According to HSE06-D3(BJ)//r2SCAN+rVV10, HfCl4 adsorbed on alpha-cristobalite SiO₂(101) with 4.9 surface NH₂ sites/nm² (supercell area of 1.63 nm²) (remark: not checked against measurements; the slab has a lower form; the surface is metastable, as it has a lower form) has a molecular adsorption energy (negative if bound) of -1.81 eV.

At the HSE06-D3(BJ)//r2SCAN+rVV10 level, TiCl4 adsorbed on a full inhibitor layer of acetylacetone (enol) (bound by Hacac + NH2* → C5H7O2* + NH3; 3.4 per nm²) on a-Si₃N₄ surface bearing 4.3 NH₂ groups and 4.3 NH groups per nm² (supercell area of 1.16 nm²) (remark: not checked against measurements; one patch of a glass that a learned potential made; the slab has a lower form) shows a molecular adsorption energy (negative if bound) of -1.09 eV.

At the optB88-vdW//r2SCAN+rVV10 level, tetrakis(dimethylamido)hafnium adsorbed on a full inhibitor layer of hexafluoroacetylacetone (enol) (bound by Hhfac → C5HO2F6* + ½ H2; 2.0 per nm²) on bare W(110) (1.48 nm² cell) (remark: not checked against measurements) shows a molecular adsorption energy (negative if bound) of -1.19 eV.

According to optB88-vdW//r2SCAN+rVV10, bis(ethylcyclopentadienyl)ruthenium adsorbed on a full inhibitor layer of butylamine (bound by BuNH2 → C4H10N* + ½ H2; 2.5 per nm²) on bare ruthenium(0001) (supercell area of 1.57 nm²) (remark: not checked against measurements) has a molecular adsorption energy (negative if bound) of -1.04 eV.

At the optB88-vdW//r2SCAN+rVV10 level, RuO4 adsorbed on a full inhibitor layer of 1,2,4-triazole (bound by triazole → C2H2N3* + ½ H2; 5.4 per nm²) on bare copper(111) (supercell area of 1.48 nm²) (remark: not checked against measurements; it binds more strongly between the inhibitors) shows a molecular adsorption energy (negative if bound) of -0.54 eV.

At the optB88-vdW//r2SCAN+rVV10 level, WCl5 adsorbed on a full inhibitor layer of aniline (bound by aniline → C6H6N* + ½ H2; 4.5 per nm²) on bare TiN(100) surface (supercell area of 1.78 nm²) (remark: not checked against measurements; its electronic state is in doubt; the adsorbed precursor is ionized, so this holds only at about one per cell) shows a molecular adsorption energy (negative if bound) of -0.88 eV.

According to rev-vdW-DF2//r2SCAN+rVV10, HfCl4 adsorbed on a full inhibitor layer of (dimethylamino)trimethylsilane (bound by SiMe3(NMe2) + H* → SiC3H9* + C2H7N; 2.7 per nm²) on amorphous Al2O3 with 7.2 OH per nm² (1.11 nm² cell) (remark: not checked against measurements; one patch of a glass that a learned potential made; the slab has a lower form) has a molecular adsorption energy (negative if bound) of -0.51 eV.

According to rev-vdW-DF2//r2SCAN+rVV10, tricarbonyl(trimethylenemethane)ruthenium adsorbed on a full inhibitor layer of (dimethylamino)trimethylsilane (bound by SiMe3(NMe2) → SiC5H14N* + ½ H2; 2.0 per nm²) on bare Mo(110) (1.54 nm² cell) (remark: not checked against measurements; it binds more strongly between the inhibitors; its electronic state is in doubt) has a molecular adsorption energy (negative if bound) of -0.23 eV.

According to optB88-vdW//r2SCAN+rVV10, (cyclopentadienyl)tris(dimethylamido)hafnium adsorbed on a full inhibitor layer of hexafluoroacetylacetone (enol) (bound by Hhfac + OH* → C5HO2F6* + H2O; 2.5 per nm²) on amorphous HfO2 with 6.7 OH per nm² (1.19 nm² cell) (remark: not checked against measurements; one patch of a glass that a learned potential made) has a molecular adsorption energy (negative if bound) of -0.98 eV.

According to r2SCAN+rVV10, tricarbonyl(cycloheptatriene)molybdenum adsorbed on bare platinum(111) (supercell area of 1.07 nm²) (remark: a lower, reacted state exists; crowded by its periodic images; its electronic state is in doubt; the adsorbed molecule has a nearly broken bond) has a molecular adsorption energy (negative if bound) of -4.40 eV.

According to ωB97M-V//r2SCAN+rVV10, H2 adsorbed on AlN(0001), with NH2 on three in four of the top Al atoms and NH3 on the rest, carrying the product of Ru(tmm)(CO)3 → Ru(tmm)(CO)2* + CO (supercell area of 1.00 nm²) (remark: not checked against measurements; the polar slab has an unscreened field; the precursor's own reaction is doubtful) has a molecular adsorption energy (negative if bound) of -0.09 eV.